LAK predicts that YNi3Ga2 (space group P6/mmm) (r2SCAN structure) has a ρ₀λ product along a (constant mean free path approximation) of 42.9 ×10⁻¹⁶ Ω m², a (ρ₀λ)_c, constant mean free path of 6.64 ×10⁻¹⁶ Ω m² and a resistivity-mean free path product ρλ in the constant-λ approximation (from the orientationally averaged conductivity) of 15.2 ×10⁻¹⁶ Ω m².

r²SCAN gives Cu (space group Fm-3m) (remark: not checked against measurements) a ρ₀λ product (constant mean free path approximation) of 6.57 ×10⁻¹⁶ Ω m².

GGA-PBEsol predicts that cubic LiMg2Tl (space group Fm-3m) (r2SCAN-relaxed structure) (remark: the lattice has imaginary phonons at 295 K in one or more functionals) has a ρ₀λ product (constant mean free path approximation) of 19.3 ×10⁻¹⁶ Ω m².

r²SCAN predicts that rhombohedral Li3Al2 (space group R-3m) (r2SCAN-relaxed structure) has a ρ₀λ product along a (constant mean free path approximation) of 16.2 ×10⁻¹⁶ Ω m², a (ρ₀λ)_c, constant mean free path of 18.8 ×10⁻¹⁶ Ω m² and a resistivity-mean free path product ρλ in the constant-λ approximation (from the orientationally averaged conductivity) of 17.0 ×10⁻¹⁶ Ω m².

r²SCAN with spin–orbit coupling predicts that hexagonal CaRh3B2 (space group P6/mmm) (r2SCAN-relaxed structure) has a ρ₀λ product along a (constant mean free path approximation) of 28.5 ×10⁻¹⁶ Ω m², a (ρ₀λ)_c, constant mean free path of 16.8 ×10⁻¹⁶ Ω m² and a resistivity-mean free path product ρλ in the constant-λ approximation (from the orientationally averaged conductivity) of 23.1 ×10⁻¹⁶ Ω m².

r²SCAN gives CrB-type VB (r²SCAN meta-GGA geometry, axes labelled b, a, c from longest to shortest) a ρ₀λ product along a (constant mean free path approximation) of 18.0 ×10⁻¹⁶ Ω m², a b-axis ρ₀λ figure of merit in the constant-mean-free-path approximation of 11.9 ×10⁻¹⁶ Ω m², a (ρ₀λ)_c, constant mean free path of 11.8 ×10⁻¹⁶ Ω m² and a resistivity-mean free path product ρλ in the constant-λ approximation (from the orientationally averaged conductivity) of 13.4 ×10⁻¹⁶ Ω m².

r²SCAN with spin–orbit coupling gives cubic LuTl3 (space group Pm-3m) (r2SCAN-relaxed structure) a ρ₀λ product (constant mean free path approximation) of 12.3 ×10⁻¹⁶ Ω m².

LAK gives orthorhombic Lu3Ir (space group Pnma) (r²SCAN meta-GGA geometry, axes labelled b, a, c from longest to shortest) a ρ₀λ product along a (constant mean free path approximation) of 32.2 ×10⁻¹⁶ Ω m², a b-axis ρ₀λ figure of merit in the constant-mean-free-path approximation of 24.9 ×10⁻¹⁶ Ω m², a (ρ₀λ)_c, constant mean free path of 27.2 ×10⁻¹⁶ Ω m² and a resistivity-mean free path product ρλ in the constant-λ approximation (from the orientationally averaged conductivity) of 27.8 ×10⁻¹⁶ Ω m².

r²SCAN with spin–orbit coupling predicts that SrPdSi (space group P213) (r2SCAN structure) has a ρ₀λ product (constant mean free path approximation) of 41.3 ×10⁻¹⁶ Ω m².

GGA-PBEsol gives tetragonal CaGaN (space group P4/nmm) (r2SCAN-relaxed structure) a ρ₀λ product along a (constant mean free path approximation) of 18.9 ×10⁻¹⁶ Ω m², a (ρ₀λ)_c, constant mean free path of 73.1 ×10⁻¹⁶ Ω m² and a resistivity-mean free path product ρλ in the constant-λ approximation (from the orientationally averaged conductivity) of 25.2 ×10⁻¹⁶ Ω m².

r²SCAN gives hexagonal NiPdSi (space group P-62m) (r2SCAN-relaxed structure) a ρ₀λ product along a (constant mean free path approximation) of 21.5 ×10⁻¹⁶ Ω m², a (ρ₀λ)_c, constant mean free path of 15.8 ×10⁻¹⁶ Ω m² and a resistivity-mean free path product ρλ in the constant-λ approximation (from the orientationally averaged conductivity) of 19.2 ×10⁻¹⁶ Ω m².

GGA-PBEsol predicts that Hf2Ga3 (space group Fdd2) (r2SCAN structure, axes c < a < b) has a ρ₀λ product along a (constant mean free path approximation) of 22.4 ×10⁻¹⁶ Ω m², a b-axis ρ₀λ figure of merit in the constant-mean-free-path approximation of 25.5 ×10⁻¹⁶ Ω m², a (ρ₀λ)_c, constant mean free path of 13.1 ×10⁻¹⁶ Ω m² and a resistivity-mean free path product ρλ in the constant-λ approximation (from the orientationally averaged conductivity) of 18.8 ×10⁻¹⁶ Ω m².

HSE predicts that skutterudite NiP3 (r2SCAN-relaxed structure) has a ρ₀λ product (constant mean free path approximation) of 21.6 ×10⁻¹⁶ Ω m².

r²SCAN with spin–orbit coupling gives orthorhombic Ba2Cd3Bi4 (space group Cmce) (DFT-r2SCAN optimised structure, a_0 < c_0 < b_0) (remark: without dispersion, so weakly bound layers or chains may lie too far apart) a ρ₀λ product along a (constant mean free path approximation) of 20.6 ×10⁻¹⁶ Ω m², a b-axis ρ₀λ figure of merit in the constant-mean-free-path approximation of 182 ×10⁻¹⁶ Ω m², a (ρ₀λ)_c, constant mean free path of 121 ×10⁻¹⁶ Ω m² and a resistivity-mean free path product ρλ in the constant-λ approximation (from the orientationally averaged conductivity) of 48.2 ×10⁻¹⁶ Ω m².

HSE predicts that tetragonal YCuAs2 (space group P4/nmm) (r2SCAN-relaxed structure) has a ρ₀λ product along a (constant mean free path approximation) of 14.0 ×10⁻¹⁶ Ω m², a (ρ₀λ)_c, constant mean free path of 407 ×10⁻¹⁶ Ω m² and a resistivity-mean free path product ρλ in the constant-λ approximation (from the orientationally averaged conductivity) of 20.7 ×10⁻¹⁶ Ω m².

r²SCAN with spin–orbit coupling predicts that orthorhombic LaPtGa (space group Pnma) (r2SCAN cell and atomic positions, with c > a > b) has a ρ₀λ product along a (constant mean free path approximation) of 24.6 ×10⁻¹⁶ Ω m², a b-axis ρ₀λ figure of merit in the constant-mean-free-path approximation of 22.2 ×10⁻¹⁶ Ω m², a (ρ₀λ)_c, constant mean free path of 34.1 ×10⁻¹⁶ Ω m² and a resistivity-mean free path product ρλ in the constant-λ approximation (from the orientationally averaged conductivity) of 26.1 ×10⁻¹⁶ Ω m².

HSE predicts that orthorhombic SrAuCd (space group Pnma) (r2SCAN cell and atomic positions, with c > a > b) has a ρ₀λ product along a (constant mean free path approximation) of 20.9 ×10⁻¹⁶ Ω m², a b-axis ρ₀λ figure of merit in the constant-mean-free-path approximation of 14.6 ×10⁻¹⁶ Ω m², a (ρ₀λ)_c, constant mean free path of 21.8 ×10⁻¹⁶ Ω m² and a resistivity-mean free path product ρλ in the constant-λ approximation (from the orientationally averaged conductivity) of 18.5 ×10⁻¹⁶ Ω m².

r²SCAN with spin–orbit coupling predicts that Chevrel-phase NaMo6Se8 (r2SCAN-relaxed structure) has a ρ₀λ product along a (constant mean free path approximation) of 42.9 ×10⁻¹⁶ Ω m², a (ρ₀λ)_c, constant mean free path of 69.1 ×10⁻¹⁶ Ω m² and a resistivity-mean free path product ρλ in the constant-λ approximation (from the orientationally averaged conductivity) of 49.1 ×10⁻¹⁶ Ω m².

HSE gives YRu4Sn6 (space group I-42m) (r2SCAN structure) a ρ₀λ product along a (constant mean free path approximation) of 42.2 ×10⁻¹⁶ Ω m², a (ρ₀λ)_c, constant mean free path of 37.9 ×10⁻¹⁶ Ω m² and a resistivity-mean free path product ρλ in the constant-λ approximation (from the orientationally averaged conductivity) of 40.7 ×10⁻¹⁶ Ω m².

HSE predicts that Pt2Ga3 (space group P-3m1) (r2SCAN structure) has a ρ₀λ product along a (constant mean free path approximation) of 13.8 ×10⁻¹⁶ Ω m², a (ρ₀λ)_c, constant mean free path of 26.2 ×10⁻¹⁶ Ω m² and a resistivity-mean free path product ρλ in the constant-λ approximation (from the orientationally averaged conductivity) of 16.4 ×10⁻¹⁶ Ω m².

HSE gives Zr2PbC (space group P63/mmc) (r2SCAN structure) a ρ₀λ product along a (constant mean free path approximation) of 10.8 ×10⁻¹⁶ Ω m², a (ρ₀λ)_c, constant mean free path of 35.2 ×10⁻¹⁶ Ω m² and a resistivity-mean free path product ρλ in the constant-λ approximation (from the orientationally averaged conductivity) of 14.0 ×10⁻¹⁶ Ω m².

LAK predicts that cubic Nb3Sb (space group Pm-3n) (r2SCAN-relaxed structure) has a ρ₀λ product (constant mean free path approximation) of 31.9 ×10⁻¹⁶ Ω m².

GGA-PBEsol gives ZrCuGeAs (space group P4/nmm) (r2SCAN structure) a ρ₀λ product along a (constant mean free path approximation) of 28.2 ×10⁻¹⁶ Ω m², a (ρ₀λ)_c, constant mean free path of 77.0 ×10⁻¹⁶ Ω m² and a resistivity-mean free path product ρλ in the constant-λ approximation (from the orientationally averaged conductivity) of 35.7 ×10⁻¹⁶ Ω m².

HSE gives beta-AuCd (remark: not checked against measurements; the lattice has imaginary phonons at 295 K in one or more functionals) a ρ₀λ product (constant mean free path approximation) of 9.32 ×10⁻¹⁶ Ω m².

r²SCAN with spin–orbit coupling predicts that orthorhombic YPtSn (space group Pnma) (r2SCAN cell and atomic positions, with c > a > b) has a ρ₀λ product along a (constant mean free path approximation) of 28.8 ×10⁻¹⁶ Ω m², a b-axis ρ₀λ figure of merit in the constant-mean-free-path approximation of 12.5 ×10⁻¹⁶ Ω m², a (ρ₀λ)_c, constant mean free path of 28.9 ×10⁻¹⁶ Ω m² and a resistivity-mean free path product ρλ in the constant-λ approximation (from the orientationally averaged conductivity) of 20.1 ×10⁻¹⁶ Ω m².

GGA-PBEsol gives alpha-Ga (DFT-r2SCAN optimised structure, a_0 < c_0 < b_0) a ρ₀λ product along a (constant mean free path approximation) of 9.00 ×10⁻¹⁶ Ω m², a b-axis ρ₀λ figure of merit in the constant-mean-free-path approximation of 47.9 ×10⁻¹⁶ Ω m², a (ρ₀λ)_c, constant mean free path of 23.1 ×10⁻¹⁶ Ω m² and a resistivity-mean free path product ρλ in the constant-λ approximation (from the orientationally averaged conductivity) of 17.1 ×10⁻¹⁶ Ω m².

HSE gives cubic HgTl (space group Pm-3m) (r2SCAN-relaxed structure) a ρ₀λ product (constant mean free path approximation) of 8.91 ×10⁻¹⁶ Ω m².

LAK predicts that BaPd2P2 (space group P4/mmm) (r2SCAN structure) has a ρ₀λ product along a (constant mean free path approximation) of 18.5 ×10⁻¹⁶ Ω m², a (ρ₀λ)_c, constant mean free path of 39.2 ×10⁻¹⁶ Ω m² and a resistivity-mean free path product ρλ in the constant-λ approximation (from the orientationally averaged conductivity) of 22.4 ×10⁻¹⁶ Ω m².

RPBE gives tetragonal YAu2 (space group I4/mmm) (remark: not checked against measurements) a ρ₀λ product along a (constant mean free path approximation) of 17.6 ×10⁻¹⁶ Ω m², a (ρ₀λ)_c, constant mean free path of 13.8 ×10⁻¹⁶ Ω m² and a ρλ averaged over directions at constant λ of 16.1 ×10⁻¹⁶ Ω m².

GGA-PBEsol gives CrB-type YSi (space group Cmcm) (r²SCAN meta-GGA geometry, axes labelled b, a, c from longest to shortest) a ρ₀λ product along a (constant mean free path approximation) of 54.2 ×10⁻¹⁶ Ω m², a b-axis ρ₀λ figure of merit in the constant-mean-free-path approximation of 31.8 ×10⁻¹⁶ Ω m², a (ρ₀λ)_c, constant mean free path of 8.13 ×10⁻¹⁶ Ω m² and a resistivity-mean free path product ρλ in the constant-λ approximation (from the orientationally averaged conductivity) of 17.4 ×10⁻¹⁶ Ω m².

LAK predicts that tetragonal Mo5As4 (space group I4/m) (r2SCAN-relaxed structure) has a ρ₀λ product along a (constant mean free path approximation) of 39.4 ×10⁻¹⁶ Ω m², a (ρ₀λ)_c, constant mean free path of 9.60 ×10⁻¹⁶ Ω m² and a resistivity-mean free path product ρλ in the constant-λ approximation (from the orientationally averaged conductivity) of 19.4 ×10⁻¹⁶ Ω m².

LAK predicts that YAg2 (space group I4/mmm) (r2SCAN structure) has a ρ₀λ product along a (constant mean free path approximation) of 16.5 ×10⁻¹⁶ Ω m², a (ρ₀λ)_c, constant mean free path of 17.1 ×10⁻¹⁶ Ω m² and a resistivity-mean free path product ρλ in the constant-λ approximation (from the orientationally averaged conductivity) of 16.7 ×10⁻¹⁶ Ω m².